Simulation summary

compound & symmetry & functional & E$_{form}$ [eV atom⁻¹] \\
\hline
Ac2SH4 & R-3m & DFT-LDA & -1.16 \\